Computed values

[HSE06 hybrid DFT] orthorhombic Al2Se3 (110) surface (Imm2), 14.5 Å thick film: theoretical bandgap energy = 3.17 eV; vs observed: bulk Al2Se3 (defect wurtzite, P63mc): band gap 3.1 eV (300 K)
[HSE06 hybrid DFT] tetragonal TaTi5In2 (I4/mmm): theoretical bandgap energy = 0.00 eV
[r2SCAN meta-GGA] rhombohedral MgCd2HgTe4 (11-20) surface (R3m), 9.2 Å thick film: theoretical bandgap energy = 1.71 eV
[GGA-PBEsol] cubic BaBi3 (111) surface (Pm-3m), 8.8 Å thick film: theoretical bandgap energy = 0.00 eV
[GGA-PBEsol] TaNbCrRu, (110) film, approximately 11 Å thick: theoretical bandgap energy = 0.00 eV
[HLE17] CsCl-type KF (110) surface, 13.5 Å thick film: theoretical bandgap energy = 6.17 eV; vs observed: bulk KF (NaCl structure, Fm-3m): band gap 11.0 eV (approximate value)
[HSE06 hybrid DFT] monoclinic Cd6S4TeSe (C2): theoretical bandgap energy = 0.36 eV
[TM] cubic BaPtGa (001) surface (P2_13), 6.8 Å thick film: theoretical bandgap energy = 0.00 eV